DFT results

PBE0-D3(BJ)//ωB97X-D3(BJ) predicts that the reaction of BClI₂ with HI to form BI₃ and HCl in the gas phase has a ΔH_r(T = 298 K) of 22.0 kJ mol⁻¹. LC-ωPBE-D3(BJ)/SMD//B3LYP-D4 gives the aqueous oxidation of the Ge-H bond of Ge(GeH3)3-H (a cluster model of germanium) by peracetic acid with HF (3 further explicit waters, etchant at 1 mol/L, its parts already together, one-step oxidation) (remark: this method missed its lab check) a reactant-complex free energy at 25 °C, referenced to the free reactants of 12.3 kJ mol⁻¹, a Gibbs free energy of the transition state (Ge–O and H–O formation, Ge–H and O–O cleavage) relative to the separated reactants at 25 °C of 131.6 kJ mol⁻¹ and a ΔG of the product complex vs. separated reactants (25 °C) of -345.4 kJ mol⁻¹. PBEsol + defect scattering theory predicts that interstitial Ti next to a vacancy of Co in CoSi2 (Fm-3m) (in a hole beside the vacant site) (remark: not checked against measurements; probably only metastable against splitting into two defects) has a residual resistivity per atomic percent in the dilute limit of 16.0 μΩ cm per at.%. r2SCAN ΔSCF predicts that an O atom (neighbours Zn at 1.97 Å (which has 4 O), Zn at 2.02 Å (4 O), In at 2.15 Å (5 O), In at 2.32 Å (5 O)) in amorphous indium zinc oxide with an atomic In:Zn ratio of 1:1 (pristine, quenched model 5) (remark: not checked against measurements; a learned potential made the glass) has a core-electron binding energy shift ΔCEBE of O 1s from the O mean in the defect-free film of 0.15 eV.